First-principles data

crystal	space group	system	method	remark	result
Al	Fm-3m	S_i, under 1 bar each of H2S and H2, if no compound forms	RPBE on rescaled r²SCAN geometries	not checked against measurements	log10 of the equilibrium concentration of dissolved S in atoms per host atom at 100 °C -30.9; log10 of the equilibrium concentration of dissolved S in atoms per host atom at 400 °C -18.2; log10 of the equilibrium concentration of dissolved S in atoms per host atom at 800 °C -12.2
silver (111) surface, bare before adsorption, with 20.8 × 10¹⁴ O atoms/cm² adsorbed	-	reaction O(g) → O(surface), 0.86 nm² cell	rev-vdW-DF2//r²SCAN+rVV10	r2SCAN+rVV10 missed its lab check; a rebuilt layer, which a real surface needn't reach; the slab may be too thin	mean energy of reaction for building up this coverage from zero -3.46 eV
bilayer ZnBr2 on SnSe2 (CdI2-type, parallel, AbC BcA)	-	sites lettered from the bottom, anions in capitals, strained to a common lattice	optB86b-vdW	not checked against measurements	theoretical electronic band gap 0.6 eV
(100)-oriented TiN with 5.6 × 10¹⁴ hydrogen atoms/cm² added to its bare surface	-	recoil ejection of TiH from the surface, kick along the outward normal to the group TiH as a whole, which has 4 Ti-N and 1 Ti-H bonds to the surface and whose Ti lies 2.19 Å below the highest atom, 0.71 nm² cell at 0 K	DFT-r2SCAN	-	pre-recoil average Bader net charge of the nitrogen atoms bonded to it -1.73 e
wurtzite AlN	-	Au_Al, neutral, 2 unpaired electrons	DFT-PBEsol	its small supercell probably lowers the symmetry; rough, as its electronic state depends on the k-points	Au–N distance to the 2 nearest N neighbors 2.12 Å; 3rd shortest Au–N interatomic distance 2.15 Å; distance between Au and its 4th closest N neighbour 2.17 Å
otherwise H-passivated (110) surface of Si	-	band of the Si-H stretch of SiH bonded to Ge and two Si (one mode per cell) beside the reacting site before the step B2H6(g) → BH3* + BH3(g) (at two bonded surface atoms (bare Ge and bare Ge)), 1.3 nm² cell	rev-vdW-DF2	not checked against measurements	IR intensity per cell from the dynamic dipole normal to the surface 10 km/mol
WS2	-	recoiling W atom, 2H polytype, bonded to 6 S, 150-atom cell at 0 K, at r2SCAN+rVV10's lattice, kicked along [-0.32 1 -0.68 -0.47], 16° from pointing at a bonded neighbour, on a line that passes 0.7 Å from the S atom 2.3 Å ahead	r²SCAN molecular dynamics	not checked against measurements; from the kinematics of one head-on collision with a free atom	minimum xenon ion kinetic energy to reach the recoil threshold for any stable defect 18.5 eV; minimum incident electron energy to transfer the threshold displacement energy (any surviving defect) 832 keV
interstitial C near SiO2 on the (0001) and (000-1) faces of 4H-SiC	-	4.5 Å into the amorphous SiO2 from interface 2, the C face, (000-1), of 4H-SiC against SiO2, bonded to 1 O + 1 Si at charge +2, bonded to 1 O + 2 Si at charge -2	TASK	one site in one model; one charge is only metastable; includes a wider rearrangement of the stack; its rebonding leaves an atom further out short of a bond; involves a charge that breaks a bond of the interface's own; not converged with the cell's size; the same calculation in HSE06 missed its lab check	ε(-1/-2) − E_VBM, 4H-SiC 3.37 eV